DFT results

compound, symmetry, system, functional, result
Ni3Au2CoSi6, No. 99, -, GGA-PBEsol, density of states within about 0.4 eV of the Fermi level 0.360 states/eV per atom
Nb2CN, No. 164, biaxially strained by +0.75% in the (10-10) plane, rev-vdW-DF2, density of states within about 0.4 eV of the Fermi level 0.405 states/eV per atom
Ga2Ir4Sr4SiGe, No. 107, +1.2% axial strain in the [100] direction, r²SCAN, "density of states within about 0.4 eV of the Fermi level 0.446 states/eV per atom; energy relative to the unstrained cell 1.556 meV/atom; uniaxial stress, positive in tension 1.798 GPa"
Al3FeRu4, No. 123, -, r²SCAN, density of states within about 0.4 eV of the Fermi level 0.622 states/eV per atom; largest spin moment on one atom 2.820 μB